Calculated properties

Calculations on CsLi3MgTe3 [No. 67] with G0W0 with spin-orbit coupling yield a calculated VBM–CBM gap of 3.65 eV.